Compound  Theory  ΔS of reaction at 1 bar and 298 K [J/(mol K)]  Zero-point energy difference (products minus reactants) [kJ mol⁻¹]
homogeneous gas reaction GeCl4 + SiCl3 → GeCl3 + SiCl4 (abstraction route)  ωB97X-D3(BJ)  -1.0  0.9